Calculated properties

tetragonal PrKTe4 (P4/nbm)
functional: r2SCAN+rVV10
hole mass (in the ab plane): 0.26 m_e
hole mass (along c): 14 m_e

tetragonal Mn2Rb3Cl7 (I4/mmm)
functional: r2SCAN+U+rVV10
hole mass (in the ab plane): 7.5 m_e
hole mass (along c): 4.6 m_e

C14H8N6O4Pb (P21212)
functional: r2SCAN+rVV10
hole mass (along a): 2.1 m_e
hole mass (along c): 9.3 m_e

triclinic C9H15NO7S (P1)
functional: r2SCAN+rVV10
hole mass (at 11° from c): 5.1 m_e
hole mass (at 17° from the normal to the ac plane): 16 m_e
hole mass (at 15° from a): 30 m_e

monoclinic HfHg3S2Cl6 (P2_1/c)
functional: r2SCAN+rVV10
hole mass (at 4° from a): 1.7 m_e
hole mass (along b): 4.6 m_e
hole mass (at 4° from the normal to the ab plane): 8.4 m_e

trigonal ScBaIO6 (P312)
functional: DFT (r2SCAN)
hole mass (in the ab plane): 8.0 m_e
hole mass (along c): 5.4 m_e

monoclinic VCsP2S7 (C2)
functional: DFT (r2SCAN)
hole mass (at 26° from the normal to the bc plane): 6.2 m_e
hole mass (along b): 7.9 m_e
hole mass (at 26° from c): 10 m_e

monoclinic Al2GaCu3Se6 (C2)
functional: DFT (r2SCAN)
hole mass (along b): 0.65 m_e
hole mass (along a): 1.0 m_e
hole mass (normal to the ab plane): 1.1 m_e